DFT results

compound  symmetry  functional  result  experiment
CaIn$_{5}$N$_{2}$  R-3m, no. 166  r2SCAN+rVV10  density 6.70 g/cm3; energy relative to competing phases 27 meV per atom; cohesion energy 3.50 eV/atom; density of states at the Fermi level 0.16 per eV per atom  -
B$_{2}$CIr$_{2}$La  I4/mmm, no. 139  r2SCAN meta-GGA  density 11.74 g/cm3; energy relative to competing phases 68 meV per atom; cohesion energy 7.00 eV/atom; density of states at the Fermi level 0.37 per eV per atom  -
tetragonal Na$_{3}$S$_{4}$Sb  -  r2SCAN meta-GGA  density 2.84 g/cm3; energy relative to competing phases -15 meV per atom; cohesion energy 3.14 eV/atom  -
Li$_{3}$S$_{3}$Sb  R3c, no. 161  r2SCAN+rVV10  density 2.90 g/cm3; energy relative to competing phases 17 meV per atom; cohesion energy 3.50 eV/atom  -
Te$_{3}$Zr$_{2}$  P3m1, no. 156  r2SCAN+D4  density 6.73 g/cm3; density of states at the Fermi level 0.702 per eV per atom  -
B$_{2}$H$_{3}$Ti$_{2}$  R-3m, no. 166  r2SCAN meta-GGA  density 4.23 g/cm3; energy relative to competing phases 144 meV per atom; cohesion energy 4.68 eV/atom; density of states at the Fermi level 0.36 per eV per atom  -
PdSn$_{2}$Yb  Cmcm, no. 63  r2SCAN meta-GGA  density 9.48 g/cm3; energy relative to competing phases -2 meV per atom; cohesion energy 3.86 eV/atom; density of states at the Fermi level 0.50 per eV per atom  -
Pb2BiO2  P21/c  rev-vdW-DF2  density 8.67 g/cm3; energy relative to competing phases 31 meV per atom  -
BaHI  P4/nmm  r2SCAN+rVV10  density 5.16 g/cm3; energy relative to competing phases -51 meV per atom; cohesion energy 3.47 eV/atom  density = 4.8 g/cm³ (PbClF type, 298 K)
B$_{3}$BiS$_{6}$  P2$_{1}$/c, no. 14  r2SCAN+rVV10  density 3.31 g/cm3; energy relative to competing phases 21 meV per atom; cohesion energy 4.44 eV/atom  -
CsKMg2F6  Fm-3m  r2SCAN meta-GGA  density 4.03 g/cm3; energy relative to competing phases 43 meV per atom; cohesion energy 4.52 eV/atom  -
Ga$_{8}$LiPt$_{4}$  Pm-3m, no. 221  r2SCAN meta-GGA  density 10.48 g/cm3; energy relative to competing phases 6 meV per atom; cohesion energy 4.26 eV/atom; density of states at the Fermi level 0.32 per eV per atom  -